polar orthorhombic (Pca21) HfO2 with Ti on 6.25% of the cation sites, (001) epitaxial film, biaxial strain of +1%, alloy modelled by one Hf30Ti2O64 SQS, spatially uniform switching by oxygen transit through the metal planes, via Pbcm by r²SCAN+rVV10 → mean travel of the anions relative to the cations 0.716 Å, effective charge of an anion over its travel -2.07 e
reaction Ni(CH2CHCH2)Cp(g) + 8 H2O2(g) → Ni(s) + 8 CO2(g) + 13 H2(g) by optB88-vdW//rev-vdW-DF2 (remark: this method missed its lab check, putting depositions too far uphill) → electronic reaction energy -21.99 eV, reaction free energy with each gas at 1 bar (200 °C) -30.91 eV, reaction free energy with each gas at 1 bar (300 °C) -32.27 eV, reaction free energy with each gas at 1 bar (400 °C) -33.66 eV
Pmc2₁ MgZnO2 with an In-for-Mg substitution level of 3.12% (6.6×10²⁰ cm⁻³), long-range-ordered alloy, regularly spaced neutral dopants, constrained to the pristine r2SCAN cell, no SO coupling by LAK on r²SCAN geometries (remark: not checked against measurements) → number of free electrons per dopant 1
Ru [P63/mmc, no. 194], unsupported (11-20) film with a thickness of 0.68 nm, made, thickness: 5 atomic layers, adsorbate: F (ordered, top side only), coverage: 5 atoms/nm² by RPBE on rescaled r²SCAN geometries (remark: this method missed its lab check on elements' work functions) → work function (mean of the top and bottom faces) 4.92 eV
In_Si near the a-SiO2/a-InGaZnO4 interface, site in the amorphous SiO2 film, 2.1 Å off interface 2, CN = 4 (O) by r²SCAN (remark: one site in one model; a metastable level in HSE06; includes a wider rearrangement of the stack; not converged with the cell's size; the same calculation in HSE06 missed its lab check) → transition level above valence band of amorphous InGaZnO4 (0/-1) 0.09 eV
wurtzite AlN [P63mc, no. 186], C–Zn defect pair (CN–ZnAl), charge -1, spin 1/2, about C3v symmetry, nucleus: N with 3 Al at 1.85 to 1.86 Å and 1 Zn at 2.00 Å, 3.3 Å from the atom with the most spin, mean of 3 alike by DD-PBE0 on HSE06 geometries → isotropic ¹⁴N hyperfine coupling a 4.67 MHz, axial ¹⁴N hyperfine coupling b (A∥ = a + 2b) 2.31 MHz, quadrupole coupling eQVzz/h of ¹⁴N 0.60 MHz, net spin on the atom (in its Voronoi cell) 0.042 electrons
amorphous In-Ga mixed oxide with a molar In-to-Ga ratio of 1:1, O atom (bonded to 1 In and 2 Ga; 3.20 Å from the defect) at an O vacancy (charge +2; the missing O was bonded to 3 Ga; nearest metals Ga at 2.2 Å, Ga at 2.2 Å, Ga at 2.8 Å, Ga at 2.9 Å and Ga at 3.5 Å) by LAK on r²SCAN geometries (remark: such values missed their lab check; a learned potential made the glass) → quadrupole coupling C_Q of ¹⁷O 3.41 MHz
monoclinic ZrO2 [P21/c], Cl on O's site next to a vacancy of O, charge +2, spin 1/2, on the O site with 3 Zr at a mean 2.09 Å and the O site with 3 Zr at a mean 2.09 Å, about C1 symmetry, nucleus: Zr with 6 O at 2.03 to 2.28 Å, 3.48 Å from the atom with the most spin by HSE06 (remark: not checked against measurements) → quadrupole coupling eQVzz/h of ⁹¹Zr -56.4 MHz, field-gradient asymmetry η 0.50
RuAl [Pm-3m, no. 221], Os diffusing by the vacancy mechanism, Ru-site substitutional–vacancy pair, vacancy also on the Ru site by RPBE on r²SCAN geometries (remark: the same calculation in r2SCAN missed its lab check) → activation energy of diffusion at a fixed vacancy concentration 2.39 eV
intermediate of the gas-phase ligand exchange MoCp2Cl2 + AlH3 → MoHCpCl2 + AlH2Cp, S = 0, new bonds formed and old bonds not yet broken by ωB97X-D3(BJ) → Mo-C distance (bond that the reaction breaks) 2.37 Å, Mo-C Mayer bond order (bond that the reaction breaks) 1.13, Al-H distance (bond that the reaction breaks) 1.68 Å, Al-H Mayer bond order (bond that the reaction breaks) 0.40, Mo-H distance (bond that the reaction forms) 1.73 Å, Mo-H Mayer bond order (bond that the reaction forms) 0.54
O-vacancy defect in an a-In-Mg-O film composition of In:Mg = 5:1 (atomic), site-averaged, Fermi level at the conduction band minimum (n-type limit), ½O2 reference by r²SCAN (remark: a learned potential made the glass; not checked against measurements; some of its traps are shallow in r2SCAN, and may ionise in a larger cell) → formation energy (charge 0) 3.53 eV
the gas-phase abstraction Al(CH3)2Cl + CF3 → Al(CH2)(CH3)Cl + CHF3 by CCSD(T)//ωB97X-D3(BJ) (remark: the same calculation in ωB97M-V missed its lab check on activation energies) → activation enthalpy at 298 K (from separated reactants, doublet path) 34.5 kJ/mol
amorphous Si2N2O surface bearing 1.7 NH2, 3.4 OH and 3.4 NH nm⁻², Al atom (bonded to 3 Cl, and to O of the surface) of intact adsorbed AlCl3, surface coverage 0.85 nm⁻² by r²SCAN on r²SCAN+rVV10 geometries (remark: one small patch, and a learned potential made the glass; the surface is metastable, as it has a lower form; a bond of the surface opens) → Bader charge of Al (ground state) 2.42 e, Bader charge of Al (with the core hole, counting its charge) 2.67 e, adsorbate's gain of Bader electrons with the core hole (which overstates the charge transfer) 0.16
zinc-blende SiGe [F-43m, no. 216], Ta dopant on a Si site (TaSi), an ordered alloy, charge 0, spin 1/2, about D2d symmetry, nucleus: Si with 4 Ge at 2.40 Å, 3.95 Å from the atom with the most spin, mean of 4 alike by DD-PBE0 on HSE06 geometries → net spin on the atom (in its Voronoi cell) -0.001 electrons
the reaction SiH2I2* → SiH2I* + I* on Si-terminated Mo3Si(110) precovered with 5.9 I per nm², 1.35 nm² cell by optB88-vdW//rev-vdW-DF2 (remark: the same calculation in rev-vdW-DF2 missed its lab check on clean surfaces' barriers; only an estimate, as no saddle converged; it binds differently on the clean surface) → energy of the transition state less that on the clean surface, both relative to the gas 2.84 eV
the reaction OCHCC(O)O* → CHCC(O)O* + O* on Ir(100) by RPBE//rev-vdW-DF2 (remark: the barrier may be too low, as DFT didn't follow the whole path) → activation barrier from the adsorbed reactant 1.05 eV
amorphous Ga-Zn mixed oxide with a molar Ga-to-Zn ratio of 2:1, O atom (neighbours Ga at 1.82 Å (which has 4 O), Zn at 1.88 Å (4 O), Zn at 1.97 Å (4 O)), pristine structure from quench run 1, 1 eV line broadening, absolute energy scale set by the measured peak of ZnO by r²SCAN with a full core hole (remark: such values missed their lab check; a learned potential made the glass) → onset of the O K-edge absorption (where the cross-section reaches 0.25 Mb) 531.91 eV, centroid of the O K-edge absorption (over 528 to 548 eV) 538.82 eV, peak energy of the O K-edge absorption (1st of 3 peaks) 535.0 eV, peak energy of the O K-edge absorption (2nd of 3 peaks) 537.2 eV, peak energy of the O K-edge absorption (3rd of 3 peaks) 542.7 eV
bare non-crystalline Al2O3, surface Al atom (bonded to 3 O, and to C of the adsorbate; 0.1 Å below the adsorbate-free surface's top heavy atom) beside reacted InMe3 (split into C2H6In (on O) and CH3 (on Al)), surface coverage 0.90 nm⁻² by r²SCAN on r²SCAN+rVV10 geometries (remark: one small patch, and a learned potential made the glass; other products may be lower) → Bader charge of Al (ground state) 2.42 e, Bader charge of Al (with the core hole, counting its charge) 2.76 e
reaction Ta(NH2)Cp2* → TaCp2(NH)* + H* on N-terminated ε-TaN(10-11) by harmonic transition-state theory on rev-vdW-DF2 (remark: this method missed its lab check on barriers) → log10 of the forward rate constant in s⁻¹ (200 °C) 2.9, log10 of the forward rate constant in s⁻¹ (300 °C) 4.8, log10 of the forward rate constant in s⁻¹ (400 °C) 6.2, log10 of the backward rate constant in s⁻¹ (300 °C, per site at unit coverages) -8.0
m-HfO2(001) between two TaN(001) contacts, O atom (bonded to 1 Al at 1.81 Å and 2 Hf at 1.96 to 2.12 Å; bonded to the added Al; 2.0 Å into the monoclinic HfO2(001) from the electrode's outer plane) at Al on Ta's site (0.3 Å outside the electrode's outer plane) in a stack by PBEsol ΔSCF on r²SCAN geometries (remark: atoms' shifts narrowly missed their lab check; one small model of the interface; the stack has a lower, rebuilt form; includes a wider rearrangement of the stack) → core-level O 1s binding-energy shift (relative to the same atom without the defect) 0.79 eV, initial-state part of the O 1s shift (relative to the same atom without the defect) 0.46 eV, final-state (screening) part of the O 1s shift (relative to the same atom without the defect) 0.33 eV
heavily zirconium-doped GaN (P63mc, 6.25% of the gallium replaced, 2.7×10²¹ dopant atoms/cm³), neutral dopants arranged periodically, fixed undoped r2SCAN cell, without spin-orbit interaction by TASK on r²SCAN geometries (remark: not checked against measurements; dopant states pin the Fermi level, so the carrier count is an estimate) → mean energy of the second-lowest minority-spin Zr d level in the conduction band (above the valence band edge) 5.54 eV, bottom of the second-lowest minority-spin Zr d level in the conduction band (above the valence band edge) 4.91 eV, top of the second-lowest minority-spin Zr d level in the conduction band (above the valence band edge) 7.00 eV, filling of the second-lowest minority-spin Zr d level in the conduction band 0.0 %, share on Zr of the second-lowest minority-spin Zr d level in the conduction band 49 %
gaseous ScH(OiPr)2, name: hydridodiisopropoxoscandium by ωB97X-D3(BJ) → Sc-H distance (center to ligand) 1.861 Å, Sc-O distance (center to ligand) 1.859 Å, H-Sc-O angle 119 degrees, O-Sc-O angle 122 degrees
WC [P-6m2, no. 187], K dopant on a W site (KW), chemical potentials bounded by the elemental phases or spontaneous vacancy formation, competing compounds not considered by optB86b-vdW on r²SCAN geometries (remark: not checked against measurements; may not be converged with the cell's size) → solution energy (W-rich, K from bulk K) 10.66 eV, solution energy (C-rich, K from bulk K) 10.17 eV
bare tetragonal SrTiO3(001), TiO2-ended, ordered monolayer of the carboxylic acid C13H26O2 (R-COOH → RCOO* + H*, R = dodecyl, H* on a surface anion), 3.3 molecules per nm², 1 per cell by r²SCAN+rVV10 on rev-vdW-DF2 geometries (remark: this kind of calculation missed its lab check; such changes were mostly too negative) → change in work function on coating (the step in the vacuum level, with no band bending) -0.90 eV